Simulation summary

crystal, case, theory, remark, total energy relative to the wurtzite-structure film [meV per formula unit]
"AlN, layered hexagonal, buckling suppressed by constraint, cation-site dopants Mg (16.7%) and Si (16.7%)", "clamped to the wurtzite phase's (0001) plane at -3% biaxial strain, one quasi-random Al32Mg8Si8N48 cell", LDA, not checked against measurements, 633.5
"AlN, layered hexagonal, buckling suppressed by constraint, cation-site dopants Zn (8.33%) and Hf (8.33%)", "clamped to the wurtzite phase's (0001) plane at 0% biaxial strain, one quasi-random Al40Zn4Hf4N48 cell", r2SCAN+rVV10, not checked against measurements, 357.8
layered hexagonal (held flat) GaN with Zn on 8.33% of the cation sites and Ti on 8.33% of the cation sites, "clamped to the wurtzite phase's (0001) plane at 0% biaxial strain, one quasi-random Ga40Zn4Ti4N48 cell", LDA, not checked against measurements, 462.1
layered hexagonal (held flat) GaN with Ca on 8.33% of the cation sites and Hf on 8.33% of the cation sites, "clamped to the wurtzite phase's (0001) plane at -2% biaxial strain, one quasi-random Ga40Ca4Hf4N48 cell", r²SCAN, not checked against measurements, 531.1
"GaN, layered hexagonal, buckling suppressed by constraint, cation-site dopants Mg (8.33%) and Si (8.33%)", "clamped to the wurtzite phase's (0001) plane at -2% biaxial strain, one quasi-random Ga40Mg4Si4N48 cell", r2SCAN+rVV10, not checked against measurements, 650.0
layered hexagonal (held flat) AlN with Mg on 8.33% of the cation sites and Ti on 8.33% of the cation sites, "clamped to the wurtzite phase's (0001) plane at +2% biaxial strain, one quasi-random Al40Mg4Ti4N48 cell", r²SCAN, not checked against measurements, 191.4